Calculations on orthorhombic AgAuSn8 (C222, No. 21) with DFT-r2SCAN yield an average distance d_avg from Ag to the 8 nearest atoms of 2.911 Å.